Calculated properties

compound & method & Pt-Si distance (new bond in the first product) [Å] & Pt-Si Mayer bond order (new bond in the first product) & Hirshfeld charge on the Pt in the first product [e] & H-C distance (new bond in the second product) [Å] & H-C Mayer bond order (new bond in the second product) \\
\hline
gas-phase silylation Pt(MeCp)(CH3)3 + SiHCl3 → Pt(SiCl3)(MeCp)(CH3)2 + CH4 & ωB97X-D3(BJ) & 2.25 & 0.96 & 0.40 & 1.10 & 1.00 \\